[HISS] diamond (carbon), In on a lattice site, total magnetic moment 1 μB for q = 0 and 0 μB for q = -1 (remark: such values missed their lab check): emission FWHM at 0 K for electron capture in charge state 0 = 0.33 eV, spectral width of the emission at T = 0 K (h⁺ capture, initial q = -1) = 0.31 eV